First-principles data

Calculations on NaLaC2N4 (I422) with HSE06 yield a calculated Eg of 4.30 eV.
Calculations on Al3RhO6 (Pc) with r²SCAN yield a V/N of 9.1 Å^3/atom.